{"compound": "perovskite CrInO₃", "system": "(001) surface, thickness t = 5.2 Å", "method": "MACE-MPA-0 (machine-learned potential)", "remark": "not the ground state", "surface energy [J/m^2]": 1.4}